{"compound": "Al3Cr3Li4O16Sb2(100) surface", "space_group": "Cm", "method": "r²SCAN+U", "E_surf [J/m²]": 1.2}
{"compound": "chalcopyrite As2SnZn(103) surface", "method": "r²SCAN+rVV10", "E_surf [J/m²]": 0.9}
{"compound": "BiFNb2O6(112) surface", "space_group": "Imma", "method": "r2SCAN meta-GGA", "E_surf [J/m²]": 0.5}
{"compound": "Al6Ca4O12S(211) surface", "space_group": "I-43m", "method": "r2SCAN meta-GGA", "E_surf [J/m²]": 1.4}
{"compound": "Ti2ZnGa3", "space_group": "Cmmm", "system": "(130) surface", "method": "r2SCAN meta-GGA", "E_surf [J/m²]": 1.7}
{"compound": "OTi6(11-24) surface", "space_group": "P-31c", "method": "r2SCAN meta-GGA", "E_surf [J/m²]": 2.3}
{"compound": "Al3BN4(11-1) surface", "space_group": "Cm", "method": "r2SCAN meta-GGA", "E_surf [J/m²]": 1.9}
{"compound": "half-Heusler BiCoZr(210) surface", "system": "no spin", "method": "r²SCAN+rVV10", "remark": "may be polar", "E_surf [J/m²]": 2.0}